First-principles data

With RPA@PBEsol, we obtain for Mn6SiGe [P4/mmm] (remark: doubtful: it includes the strain energy of another functional's geometry) a ΔE$_{mix}$ vs. Fm$\bar{3}$m Mn$_{3}$Ge and Fm$\bar{3}$m Mn$_{3}$Si of 13.48 meV per atom.